Calculated properties

Compound, Symmetry, System, Functional, Remark, Result
PdNi, R-3m, "(11-20) surface, 8.0 Å film", GGA-PBE, -, average DOS within approximately ±0.2 eV of the Fermi level 1.577 states/eV per atom; spin polarization around the Fermi energy -78.81 %; largest atomic spin magnetic moment 0.911 μ_B
rhombohedral NiCu3(11-20) surface, R-3m, 7.4 Å slab, r²SCAN, -, average DOS within approximately ±0.2 eV of the Fermi level 0.641 states/eV per atom
Ag, Fm-3m, "(311) surface, 12.5 Å film", BLYP, -, average DOS within approximately ±0.2 eV of the Fermi level 0.265 states/eV per atom
hexagonal Cu3Sn, P63/mmc, -, DFT-LDA, doubtful, average DOS within approximately ±0.2 eV of the Fermi level 0.282 states/eV per atom
MgAl2, Cmmm, "(010) surface, 18.9 Å film", r²SCAN, -, average DOS within approximately ±0.2 eV of the Fermi level 0.393 states/eV per atom
Al (aluminum), -, "(001) surface, 6.0 Å slab", GGA-PBEsol, -, average DOS within approximately ±0.2 eV of the Fermi level 0.378 states/eV per atom
C49 zirconium disilicide(001) surface, -, 5.5 Å slab, r²SCAN, -, average DOS within approximately ±0.2 eV of the Fermi level 0.436 states/eV per atom
hexagonal BaTaS3(10-10) surface, P63/mmc, 5.9 Å slab, GGA-PBE, doubtful, average DOS within approximately ±0.2 eV of the Fermi level 0.339 states/eV per atom